Computed values

a mean-field microkinetic model on optB88-vdW//rev-vdW-DF2 (worse than guessing on published processes) predicts that an AB-type thermal ALD process for CoSi2 on Si-terminated CoSi2(111) (A = Co(iPr-dad)2, B = SiH3N(CH3)2) (doses: 10 Pa for 2 s then 100 Pa for 10 s, with 5 s purges, iPr-dad: 1,4-diisopropyl-1,4-diazabutadiene) (remark: this model missed its lab check; growth from the precursor alone may be false; the model has no sink for the precursor's carbon, so any that stays limits growth; no growth of CoSi2, with solid Si3N4 favoured; that may be false, as this functional puts deposition too far uphill) has a net Co growth per cycle (200 °C) of 0.00 atoms/nm², a net Si growth per cycle (200 °C) of 0.00 atoms/nm², a net Co growth per cycle (300 °C) of 0.00 atoms/nm² and a net Si growth per cycle (300 °C) of 0.00 atoms/nm².
a mean-field microkinetic model on r²SCAN+rVV10//rev-vdW-DF2 (worse than guessing on published processes) gives thermal atomic layer deposition of CoSi from sequential pulses of cyclopentadienylcobalt dicarbonyl and SiH3Cl on the Co/Si-terminated CoSi(100) surface (doses: 10 Pa for 2 s then 100 Pa for 10 s, with 5 s purges) (remark: this model missed its lab check; growth from the precursor alone may be false; the model has no sink for the precursor's carbon, so any that stays limits growth; some by-products' volatility is assumed; the slab's lower magnetic state isn't used; no growth of CoSi, with solid C favoured; that may be false, as this functional puts deposition too far uphill) a net Co growth per cycle (100 °C) of 0.00 atoms/nm² and a net Si growth per cycle (100 °C) of 0.00 atoms/nm².